{"compound": "rubidium potassium chloride (RbKCl₂)", "space_group": "#123", "system": "2 + 2 superlattice", "method": "PBE", "shear modulus (Hill average) [GPa]": 8.08, "Young's modulus (Hill average) [GPa]": 21.11, "Poisson's ratio (Hill average)": 0.307, "longitudinal speed of sound in a polycrystal [km/s]": 3.264, "transverse speed of sound in a polycrystal [km/s]": 1.724, "elastic Debye temperature [K]": 185.0, "expt.": "K0.5Rb0.5Cl (alloy, rock salt, Fm-3m): shear modulus 8.34 GPa (300 K, Hill average from single-crystal constants, resonance), Poisson's ratio 0.288 (300 K, Hill average from single-crystal constants, resonance), longitudinal speed of sound 3.393 km/s (300 K, Hill average from single-crystal constants, resonance), transverse speed of sound 1.851 km/s (300 K, Hill average from single-crystal constants, resonance), Debye temperature 191 K (300 K, from elastic constants, Hill average from single-crystal constants, resonance)"}